When the Ge_Hf defect in a Mo(110)/monoclinic HfO2(010)/Mo(110) capacitor (O excess of 5.6 nm⁻²) (2.8 Å from the electrode's outermost atomic layer at interface 1, bonded to 7 O, 9.4×10¹³ cm⁻²) is calculated with hybrid DFT (HSE06) (remark: one site in one model; includes another atom's leaving its site), the number of electrons transferred from the defect to the electrode (Bader) is -0.91 and the Bader partial charge of Ge is 1.42 e.
When Si_Hf in an amorphous-HfO2 stack with TiN(001) electrodes on both sides (3.1 Å from the electrode's outer plane at interface 1, in amorphous HfO2, site bonded to 1 N + 5 O, 8.6×10¹³ cm⁻²) is calculated with DFT (r2SCAN) (remark: one site in one model; the defect moves or rebonds away from this site), the number of electrons transferred from the defect to the electrode (Bader) is -0.08, the closest-neighbor bond length of the Si atom, to O is 1.630 Å and the Bader partial charge of Si is 3.32 e.
We ran LAK on Ti_Si in the a-HfO2/a-SiO2 stack between TiN(001) contacts with 1.7 excess O per nm² (2.8 Å from the electrode's outer plane at interface 2 (with the amorphous SiO2), at a site bonded to 4 O, 8.6×10¹³ per cm²) (remark: one site in one model) and found that its number of electrons transferred from the defect to the electrode (Bader) is 0.03 and its Bader partial charge of Ti is 2.30 e.
We ran LAK on Ti on Zr's site in a stack of orthorhombic Hf0.5Zr0.5O2 between TiN(111) electrodes with 5.6 more O per nm² (3.0 Å from the electrode's outer plane at interface 2, at a site bonded to 6 O, 6.3×10¹³ per cm²) (remark: one site in one model) and found that its number of electrons transferred from the defect to the electrode (Bader) is -0.41 and its Bader partial charge of Ti is 2.02 e.